First-principles data

r²SCAN predicts that Ca$_2$Ni$_3$RuGe$_4$ (P$\bar{4}$m2) has an electrons per atom (filled shells, Ni 3d) of 8.9, a band centre from the Fermi level (filled shells, Ni 3d) of -2.03 eV, an electrons per atom (filled shells, Ru 4d) of 7.6, a band centre from the Fermi level (filled shells, Ru 4d) of -2.40 eV, an electrons per atom (filled shells, Ge 4s) of 1.5 and a band centre from the Fermi level (filled shells, Ge 4s) of -8.98 eV. r²SCAN gives TaV$_5$Ir$_2$ (P$\bar{4}$m2) an electrons per atom (filled shells, Ta 5d) of 4.1, a band centre from the Fermi level (filled shells, Ta 5d) of -2.82 eV, an electrons per atom (filled shells, V 3d) of 3.9, a band centre from the Fermi level (filled shells, V 3d) of -1.93 eV, an electrons per atom (filled shells, Ir 5d) of 7.8 and a band centre from the Fermi level (filled shells, Ir 5d) of -3.99 eV. r²SCAN gives LaRu3B2 (P6/mmm) an electrons per atom (filled shells, La 5d) of 2.1, a band centre from the Fermi level (filled shells, La 5d) of -2.61 eV, an electrons per atom (filled shells, La 4f) of 0.3, a band centre from the Fermi level (filled shells, La 4f) of -1.49 eV, an electrons per atom (filled shells, Ru 4d) of 7.2 and a band centre from the Fermi level (filled shells, Ru 4d) of -2.39 eV. r²SCAN predicts that CaCrRuP$_2$ (I$\bar{4}$m2) has an electrons per atom (filled shells, Cr 3d) of 5.3, a band centre from the Fermi level (filled shells, Cr 3d) of -2.41 eV, an electrons per atom (filled shells, Ru 4d) of 7.5, a band centre from the Fermi level (filled shells, Ru 4d) of -3.03 eV, an electrons per atom (filled shells, P 3p) of 3.8 and a band centre from the Fermi level (filled shells, P 3p) of -4.77 eV. r²SCAN predicts that Tb$_2$Rh$_3$Ge$_5$ (Ibam) has an electrons per atom (filled shells, Tb 5d) of 2.2, a band centre from the Fermi level (filled shells, Tb 5d) of -2.81 eV, an electrons per atom (filled shells, Rh 4d) of 8.4, a band centre from the Fermi level (filled shells, Rh 4d) of -3.09 eV, an electrons per atom (filled shells, Ge 4s) of 1.3 and a band centre from the Fermi level (filled shells, Ge 4s) of -9.21 eV. r²SCAN gives BaBOF3 (P21/c) an electrons per atom (filled shells, F 2p) of 5.7 and a band centre from the valence band top (filled shells, F 2p) of -2.62 eV. r²SCAN gives HfNi$_2$Al$_5$ (I4/mmm) an electrons per atom (filled shells, Hf 5d) of 3.6, a band centre from the Fermi level (filled shells, Hf 5d) of -2.43 eV, an electrons per atom (filled shells, Ni 3d) of 9.0, a band centre from the Fermi level (filled shells, Ni 3d) of -2.45 eV, an electrons per atom (filled shells, Al 3p) of 2.2 and a band centre from the Fermi level (filled shells, Al 3p) of -4.09 eV. r²SCAN predicts that MgZn$_2$Ga$_8$ (C2/m) has an electrons per atom (filled shells, Zn 3d) of 9.9, a band centre from the Fermi level (filled shells, Zn 3d) of -7.81 eV, an electrons per atom (filled shells, Ga 4s) of 1.3, a band centre from the Fermi level (filled shells, Ga 4s) of -5.63 eV, an electrons per atom (filled shells, Ga 4p) of 2.2 and a band centre from the Fermi level (filled shells, Ga 4p) of -4.14 eV. r2SCAN+rVV10 predicts that FeGeAsO (P4/nmm) has an electrons per atom (filled shells, As 4s) of 1.7, a band centre from the Fermi level (filled shells, As 4s) of -11.34 eV, an electrons per atom (filled shells, As 4p) of 3.2, a band centre from the Fermi level (filled shells, As 4p) of -4.36 eV, an electrons per atom (filled shells, O 2p) of 5.2 and a band centre from the Fermi level (filled shells, O 2p) of -5.32 eV. r²SCAN gives Sr$_{11}$Au$_4$In$_9$ (Cmmm) an electrons per atom (filled shells, Au 5d) of 9.8, a band centre from the Fermi level (filled shells, Au 5d) of -4.65 eV, an electrons per atom (filled shells, In 5s) of 1.5, a band centre from the Fermi level (filled shells, In 5s) of -5.10 eV, an electrons per atom (filled shells, In 5p) of 2.8 and a band centre from the Fermi level (filled shells, In 5p) of -1.36 eV. r2SCAN+rVV10 predicts that TaNSe (R-3m) has an electrons per atom (filled shells, Ta 5d) of 2.9, a band centre from the valence band top (filled shells, Ta 5d) of -4.68 eV, an electrons per atom (filled shells, N 2p) of 4.1, a band centre from the valence band top (filled shells, N 2p) of -5.22 eV, an electrons per atom (filled shells, Se 4p) of 4.3 and a band centre from the valence band top (filled shells, Se 4p) of -2.91 eV. r²SCAN predicts that CaPd$_2$SiAs (I4mm) has an electrons per atom (filled shells, Pd 4d) of 9.3, a band centre from the Fermi level (filled shells, Pd 4d) of -3.58 eV, an electrons per atom (filled shells, Si 3p) of 3.0, a band centre from the Fermi level (filled shells, Si 3p) of -3.83 eV, an electrons per atom (filled shells, As 4s) of 1.6 and a band centre from the Fermi level (filled shells, As 4s) of -11.61 eV. r²SCAN predicts that YScCTe (P$\bar{6}$m2) has an electrons per atom (filled shells, Te 5p) of 4.6 and a band centre from the Fermi level (filled shells, Te 5p) of -3.21 eV. r2SCAN+rVV10 predicts that C$_8$H$_6$Cl$_3$NO (Pc) has an electrons per atom (filled shells, C 2p) of 2.6, a band centre from the valence band top (filled shells, C 2p) of -5.38 eV, an electrons per atom (filled shells, H 1s) of 0.6, a band centre from the valence band top (filled shells, H 1s) of -5.96 eV, an electrons per atom (filled shells, O 2p) of 4.7 and a band centre from the valence band top (filled shells, O 2p) of -3.38 eV. r2SCAN+U predicts that LiMnF$_4$·H$_2$O (Pnma) has an electrons per atom (filled shells, Mn 3d) of 4.7, a band centre from the valence band top (filled shells, Mn 3d) of -3.68 eV, an electrons per atom (filled shells, O 2p) of 5.1, a band centre from the valence band top (filled shells, O 2p) of -3.85 eV, an electrons per atom (filled shells, H 1s) of 0.3 and a band centre from the valence band top (filled shells, H 1s) of -7.07 eV. r²SCAN predicts that Ba2AcNbO6 (R-3) has an electrons per atom (filled shells, Ba 5p) of 5.9, a band centre from the valence band top (filled shells, Ba 5p) of -10.81 eV, an electrons per atom (filled shells, Ac 6d) of 1.3, a band centre from the valence band top (filled shells, Ac 6d) of -2.15 eV, an electrons per atom (filled shells, Ac 5f) of 0.6 and a band centre from the valence band top (filled shells, Ac 5f) of -1.72 eV.